rev-vdW-DF2 predicts that an adlayer of NH2 on Al-terminated D023-ZrAl3(110) (1.47 nm² cell) (remark: not checked against measurements; the surface itself rearranges) has an E_f per adsorbate at 10.2 nm⁻² (average, referenced to NH3(g) and H2(g)) of -0.81 eV. rev-vdW-DF2 predicts that an adlayer of OH on Al/Cu-terminated θ-CuAl2(101) (A = 1.41 nm²) (remark: not checked against measurements; the surface itself rearranges) has an E_f per adsorbate at 8.5 nm⁻² (average, referenced to H2O(g) and H2(g)) of -1.33 eV. RPBE//rev-vdW-DF2 predicts that an adsorbed layer of CN on Al-terminated Ni2Al3(10-11) (A = 1.21 nm²) (remark: not checked against measurements) has a Ē_f per adsorbate (θ = 0.8 nm⁻², zero of energy: CH4(g), NH3(g), H2(g)) of 2.34 eV, a Ē_f per adsorbate (θ = 4.1 nm⁻², zero of energy: CH4(g), NH3(g), H2(g)) of 2.38 eV, a Ē_f per adsorbate (θ = 5.8 nm⁻², zero of energy: CH4(g), NH3(g), H2(g)) of 2.54 eV and a Ē_f per adsorbate (θ = 8.3 nm⁻², zero of energy: CH4(g), NH3(g), H2(g)) of 2.87 eV. r²SCAN+rVV10//rev-vdW-DF2 predicts that NH adsorbed on Rh(100) (A = 1.16 nm²) (remark: the surface itself rearranges) has an E_f per adsorbate at 12.0 nm⁻² (average, referenced to NH3(g) and H2(g)) of 0.25 eV and an E_f per adsorbate at 13.8 nm⁻² (average, referenced to NH3(g) and H2(g)) of 0.32 eV. optB88-vdW//rev-vdW-DF2 predicts that an adlayer of atomic N on Al/Cu-terminated η2-CuAl(001) (axes b < c < a) (1.23 nm² cell) (remark: not checked against measurements) has an adsorbate formation energy averaged over the layer, 0.8 nm⁻², with the chemical potential set by N2(g) of -0.54 eV. r²SCAN+rVV10//rev-vdW-DF2 predicts that an adlayer of NH2 on Al/Ru-terminated RuAl(110) (1.01 nm² cell) (remark: not checked against measurements; the slab's lower magnetic state isn't used) has an E_f per adsorbate at 13.8 nm⁻² (average, referenced to NH3(g) and H2(g)) of -0.21 eV. optB88-vdW//rev-vdW-DF2 predicts that an adlayer of EtCp on Al-terminated NiAl(100) (A = 1.49 nm²) (remark: not checked against measurements) has an E_f per adsorbate at 4.7 nm⁻² (average, referenced to CH4(g) and H2(g)) of 5.96 eV.